Computed values

formula	case	method	remark	result
SiO2(101) (α-cristobalite, 4.9 single silanols/nm²)	band of the symmetric C-H stretch of CH3 bonded to Si (2 modes per cell) at the reacting site after the step O-H* + SiMe3Cl → O-SiMe2Cl* + CH4, slab model with a cell area of 1.6 nm²	r²SCAN+rVV10	such values missed their lab check in r2SCAN+rVV10; the product may have lower forms	harmonic wavenumber (intensity-weighted mean) 3014 cm-1; anharmonic wavenumber (Morse estimate) 2889 cm-1; harmonic wavenumber with D in place of H 2166 cm-1
c-Si	N_i-Bi_Si, charge +1, Cs symmetry, local vibrational mode: the 3rd highest of 3, mostly of atoms other than the defect's N	PBEsol at r²SCAN's lattice	-	harmonic wavenumber (64-site cell, one k-point) 538 cm-1